Q: What does PBEsol give for BaCaBiPO6 (R3)?
A: The mh* (harmonic average over directions) is 1.671 m₀, the Hill shear modulus is 52.00 GPa, the polycrystalline Young's modulus (Hill) is 138.4 GPa, the C11 is 223.7 GPa and the C12 is 105.1 GPa.

Task: estimate the r²SCAN result for ZnBAlS4 (I-4).
Answer: mh* (harmonic average over directions) 1.186 m₀

Task: estimate the r²SCAN result for Cu3AgBr4 (copper silver bromide) (P-43m).
Answer: mh* (harmonic average over directions) 0.674 m₀ and mixing enthalpy with respect to F-43m CuBr and F-43m AgBr 9.388 meV per atom

Task: estimate the WC result for TiGe2O6 (P-31m).
Answer: mh* (harmonic average over directions) 1.002 m₀, Hill shear modulus 137.3 GPa, polycrystalline Young's modulus (Hill) 344.8 GPa, C11 429.1 GPa and C12 172.1 GPa

Task: estimate the PBEsol result for ordered Sn0.5Ge0.25Si0.25O2 (Cmmm).
Answer: mh* (harmonic average over directions) 1.364 m₀, Hill shear modulus 116.6 GPa, polycrystalline Young's modulus (Hill) 298.4 GPa, νH 0.280 and longitudinal sound velocity vl (polycrystalline) 7.825 km s⁻¹

Task: estimate the r2SCAN+D4 result for Ca2SeH2 (P-3m1).
Answer: mh* (harmonic average over directions) 0.486 m₀

Q: What does HSE06 give for CuAlBr4 (I-4) (remark: doubtful)?
A: The mh* (harmonic average over directions) is 3.708 m₀.

Q: What does SCAN give for RbAlSe2 (rubidium aluminum selenide) (R-3m)?
A: The mh* (harmonic average over directions) is 0.565 m₀.

Task: estimate the r²SCAN result for CsRb2YI6 (R3) (remark: doubtful).
Answer: mh* (harmonic average over directions) 5.292 m₀

Task: estimate the BEEF-vdW result for Ca2Ga2S5 (calcium gallium sulfide) (P-3m1).
Answer: mh* (harmonic average over directions) 0.769 m₀

Q: What does LDA give for La2CN2O2 (P-3m1) (remark: doubtful)?
A: The mh* (harmonic average over directions) is 1.779 m₀.

Task: estimate the r²SCAN result for ordered HgI2Br0.5Cl0.5 (P1) (remark: doubtful).
Answer: mh* (harmonic average over directions) 2.034 m₀

Q: What does r2SCAN+D3(BJ)-ATM give for Fr2CsHF2 (C2/m)?
A: The mh* (harmonic average over directions) is 8.347 m₀.

Task: estimate the r²SCAN result for LaBiGa2O6 (lanthanum bismuth gallium oxide) (R3).
Answer: mh* (harmonic average over directions) 1.760 m₀

Task: estimate the LDA (VWN) result for LaScO2Te (I4mm).
Answer: mh* (harmonic average over directions) 0.475 m₀

Q: What does PBEsol+D3 give for CaClI (C2/m) (remark: doubtful)?
A: The mh* (harmonic average over directions) is 1.057 m₀.